DFT results

1. the reaction IrO(MeCp)* → Ir(MeCp)* + O* on Ir(100): r²SCAN+rVV10//rev-vdW-DF2 (remark: the same calculation in rev-vdW-DF2 missed its lab check; an adsorbate's ring lies on the surface, and has nearly left its metal) activation barrier from the adsorbed reactant 0.56 eV
2. the reaction (CH3)3CNH2* → (CH3)3CNH* + H* on Mo(110) precovered with 1.7 PhEt per nm², 1.75 nm² cell, PhEt: ethylbenzene: optB88-vdW//rev-vdW-DF2 (remark: the same calculation in rev-vdW-DF2 missed its lab check on clean surfaces' barriers; the barrier may be too high, as the path starts above the reactants' lowest state; the layer rearranges into a higher form than its reference, and a lower one may exist; the search may have missed a lower arrangement of the layer) activation barrier from the adsorbed reactant 1.03 eV
3. dissociation of adsorbed N2 into 2 adsorbed N atoms on Rh(100): rev-vdW-DF2 (remark: this method missed its lab check) activation barrier from the adsorbed reactant 1.37 eV, energy of the transition state relative to the gas-phase reactant 0.63 eV